Calculated properties

1. orthorhombic PbMg2Se2Te (Immm): r²SCAN me* 0.32 m_0